## tetragonal Mg2PdGa8 [P4/mmm], neutral vacancy on the gallium sublattice (site 3 of 3), supercell of 33 atoms
r2SCAN results
avg. 1NN radial relaxation around the defect (+ outward, − inward): -0.099 Å
largest host-atom relaxation distance: 0.391 Å

## monoclinic Zr3Nb4N7 [Cm], neutral vacancy on the zirconium sublattice (site 1 of 3), supercell of 42 atoms
HISS results
density of states N(E) averaged over approximately E_F ± 0.4 eV: 0.126 states/eV per atom

## trigonal CaLa2Te3 [P-3m1], (10-10) surface plane, 7.8 Å thick
HSE06 results
remark: doubtful: it includes the strain energy of another functional's geometry
surface energy per unit area: 0.98 J m⁻²

## triclinic La6Pd9Au3Si2Sb10 [P1], intermediate defect pair
PBEsol results
density of states N(E) averaged over approximately E_F ± 0.4 eV: 0.363 states/eV per atom